Computed values

optB88-vdW//rev-vdW-DF2 predicts that AlH2(iPr-amd) adsorbed on Al/Cu-terminated η2-CuAl(001) (axes b < c < a) (iPr-amd: N,N'-diisopropylacetamidinate) (remark: the same calculation in rev-vdW-DF2 missed its lab check on binding energies) has a harmonic free energy of adsorption at 10 Pa (200 °C) of -0.66 eV, a harmonic free energy of adsorption at 10 Pa (300 °C) of -0.34 eV and a harmonic free energy of adsorption at 10 Pa (400 °C) of -0.02 eV.

r2SCAN gives a Zn atom (bonded to 4 O; 3.29 Å from the defect) at interstitial H (charge +1; as a hydroxyl; nearest metals Zn at 2.4 Å, Zn at 2.5 Å, In at 2.7 Å, In at 2.7 Å and Zn at 3.0 Å) in In-Zn-O in the amorphous phase (In:Zn at. ratio 1:2) (remark: such values missed their lab check; a learned potential made the glass; the sign means little, as η is near 1) a quadrupole coupling C_Q of ⁶⁷Zn of -10.0 MHz and a field-gradient asymmetry η of 0.92.